{"formula": "InGa6As7", "sg": "I-4m2", "xc": "PBEsol+D3", "calculated widest gap near the Fermi level [eV]": 0.309, "calculated gap between filled and empty levels [eV]": 0.309}
{"formula": "In3GaAl4N8", "sg": "Cm", "xc": "DFT-HSE06", "calculated widest gap near the Fermi level [eV]": 2.293, "calculated gap between filled and empty levels [eV]": 2.293}